Computed values

compound	space group	case	theory	remark	lowest ω_opt(Γ) (< 0 if imaginary) [1/cm]
InY2Zn	P4/mmm	-1.2% uniaxial strain parallel to [001]	MACE-MPA-0 (machine-learned potential)	-	91.93
beta-HfMo2O8	-	-3% uniaxial strain parallel to [100]	PET-OMat-S (machine-learned potential)	-	81.93
Cu2Pd	C2/m	under uniaxial strain of +2.4% in the [100] direction, other dimensions fixed	PBEsol	-	102.9
Ba4O12PbZr3	Im-3m	-	r2SCAN	doubtful: two programs disagree under PBEsol	51.64